DFT results

According to r2SCAN+rVV10, R-3m MoB2(01-12) on Fm-3m HfO2(111) (remark: this method failed a lab check: work of separation) has a work per unit area to separate the interface into two free surfaces of 1.88 J m⁻².
At the r2SCAN+rVV10 with HSE06 band edges level, MoTeSe/WSe₂ bilayer (remark: this method failed a lab check: barrier for holes) shows a VBO (WSe₂ − MoTeSe) of 0.500 eV.
At the dielectric-dependent PBE0 level, a film of amorphous Ga₀.₆Dy₀.₄O₁.₅ on GaN (remark: a learned potential made the glass; 4f levels left out) shows a calculated insulator band gap of 5.212 eV.
At the r²SCAN level, VSb2 on Si(001) shows an interfacial energy γ of 0.81 J m⁻².
At the r2SCAN with hybrid band edges level, a film of amorphous Y₀.₆Zn₀.₄O₁.₃ on GaN (remark: a learned potential made the glass; this method failed a lab check: barrier for electrons) shows a conduction-edge offset (Y₀.₆Zn₀.₄O₁.₃ relative to GaN) of 0.399 eV.
According to r2SCAN with HSE06 band edges, a film of largely disordered LuV on amorphous ZrO₂, with 4.5 O/nm² at the interface (remark: a learned potential made the glass; doubtful) has a p-type SBH of 4.481 eV.
According to r²SCAN, B in place of Ga or In at the interface of In0.5Ga0.5P on GaAs(001) (1.56×10¹⁴ per cm²) has a dopant energy on the Ga sublattice deep inside GaAs, relative to the primary interface site of 0.09 eV, an energy change on moving the impurity from the main interface site to the gallium site in the eighth atomic layer of GaAs of 0.08 eV, a relative energy for Ga-site substitution in the fourth GaAs atomic layer (main interface site = 0) of 0.01 eV, a dopant energy on the Ga lattice site in the second GaAs atomic layer from the interface, relative to the primary interface site of 0.04 eV, an energy change on moving the impurity from the main interface site to the In site in the first atomic layer of In₀.₅Ga₀.₅P of 0.14 eV and an energy change on moving the impurity from the main interface site to the Ga site in the first atomic layer of In₀.₅Ga₀.₅P of 0.00 eV.
At the r2SCAN+rVV10 with HSE06 band edges level, ScB₁₂(110) on top of Mg₃P₂O₈(011) (remark: this method failed a lab check: a barrier's change between two metals on one substrate) shows an n-type SBH of 2.56 eV and a p-type SBH of 4.68 eV.
At the r2SCAN+rVV10 level, Ti₂O₃(0001) grown on PbS(111) (remark: this method failed a lab check: work of separation) shows a work per unit area to separate the interface into two free surfaces of 1.53 J m⁻².
According to r2SCAN+rVV10 with HSE06 band edges, Fd-3m C(110) on I-42m Cu2ZnSiTe4(110) has a VBO (C − Cu₂ZnSiTe₄) of -0.99 eV and a CBO (C − Cu₂ZnSiTe₄) of 3.44 eV.
At the r2SCAN+rVV10 with HSE06 band edges level, Pnma GeSe(100) on I4/mmm Ca4Bi2O(001) shows a VBO (GeSe − Ca₄Bi₂O) of -0.94 eV and a CBO (GeSe − Ca₄Bi₂O) of -0.53 eV.
According to r2SCAN+rVV10, NdB₆(111) grown on CaSb₂O₆(112̄0) (remark: this method failed a lab check: work of separation) has a work per unit area to separate the interface into two free surfaces of 2.25 J m⁻².
At the r2SCAN+rVV10 level, CoB(001) grown on BeO(101̄0) shows a minimum interfacial distance of 1.49 Å and a dipole-induced potential shift at the interface of 0.95 eV.
At the r²SCAN level, WSi₂ deposited on InGaAs₂(110) shows an interfacial energy γ of 1.90 J m⁻².
At the r2SCAN+rVV10 with HSE06 band edges level, P21/c Ag2SiS3(001) on Fm-3m K2PtCl6(100) shows a VBO (Ag₂SiS₃ − K₂PtCl₆) of 1.76 eV and a CBO (Ag₂SiS₃ − K₂PtCl₆) of 1.34 eV.
According to r2SCAN+rVV10, TiN(001) on HfN(001) (rock salt structure) has a reversible work per unit area to separate the interface into two free surfaces of 1.61 J m⁻², a work of adhesion (limited to the metal's work of cohesion) of 1.61 J m⁻², a contact angle (CA) of 96 ° and a separation between the metal and substrate slabs of 2.49 Å.
According to r2SCAN+rVV10, cubic HfO₂(110) (distorted by relaxation) grown on Au(110) (remark: this method missed its lab check) has an out-of-plane high-frequency dielectric constant of the film of 4.94.
According to r2SCAN+rVV10, TiC(100) grown on ZnV₂O₆(201) has a minimum interfacial distance of 1.98 Å and a dipole-induced potential shift at the interface of -1.53 eV.
According to r2SCAN+rVV10, Zr₅Si₃(0001) grown on TiW(111) [bcc (111)] has a work per unit area to separate the interface into two free surfaces of 4.82 J m⁻², a minimum interfacial distance of 2.53 Å and a Φ(Zr₅Si₃) − Φ(TiW) of -0.43 eV.
According to r2SCAN+rVV10 with HSE06 band edges, NbAu₂(112̄0) on top of HfSiO₄(101) (remark: this method failed a lab check: a barrier's change between two metals on one substrate) has an n-type SBH of 3.55 eV and a p-type SBH of 3.74 eV.
According to a dielectric-dependent hybrid with spin–orbit coupling, the interface of LaInₓLu₁₋ₓO₃ (x = 0.75) with SrZrO₃ grown on LaIn₀.₇₅Lu₀.₂₅O₃(001) (remark: this method failed a lab check: barrier for electrons) has a CBO (SrZrO₃ − LaIn₀.₇₅Lu₀.₂₅O₃) of 0.035 eV.
At the r2SCAN+rVV10 with HSE06 band edges level, tetragonal MoO₂(100) on top of InSbS₃(001) (remark: this method failed a lab check: a barrier's change between two metals on one substrate) shows an n-type SBH of 1.38 eV and a p-type SBH of 0.77 eV.
According to r2SCAN+rVV10, hexagonal GaN(112̄0) grown on MgAl₂O₄(111) has a work per unit area to separate the interface into two free surfaces of 2.09 J m⁻², a minimum interfacial distance of 1.79 Å and a dipole-induced potential shift at the interface of 2.16 eV.
At the a dielectric-dependent hybrid with spin–orbit coupling level, the interface of BiYO₃ with SrₓPb₁₋ₓZrO₃ (x = 0.5) grown on Sr₀.₅Pb₀.₅ZrO₃(001) shows a VBO (BiYO₃ − Sr₀.₅Pb₀.₅ZrO₃) of 0.216 eV, a calculated energy gap of BiYO₃ of 3.597 eV and a calculated energy gap of Sr₀.₅Pb₀.₅ZrO₃ of 4.310 eV.